Calculated properties

Task: estimate the r2SCAN+D3(BJ) result for HfSn4Se10 (space group P-3m1).
Answer: volume 26 Å³/atom

Task: estimate the MACE-MPA-0 (machine-learned potential) result for Ge4Lu3Sc (space group Cm) (-2% biaxial strain in the (010) plane).
Answer: volume 21 Å³/atom

Task: estimate the MACE-MPA-0 (machine-learned potential) result for Mn2Pu (space group Fd-3m).
Answer: volume 16 Å³/atom

Q: What does MACE-MPA-0 (machine-learned potential) give for TiV2W (space group Immm)?
A: The volume is 15 Å³/atom.

Q: What does SevenNet-0 (machine-learned potential) give for AuBa4Pt2Zn (space group P-6m2)?
A: The volume is 40 Å³/atom.

Q: What does HSE06+D3 give for Br6CaSr2 (space group C2/m) (+1.5% uniaxial strain along [001])?
A: The volume is 35 Å³/atom.

Task: estimate the EAM (force field) result for Co5Ti3 (space group Cmmm) (remark: doubtful: it relaxed to a cell whose proportions differ from the given one's by over 8%).
Answer: volume 13 Å³/atom

Q: What does HSE06 give for BaCuGaPd (space group R3m)?
A: The volume is 24 Å³/atom.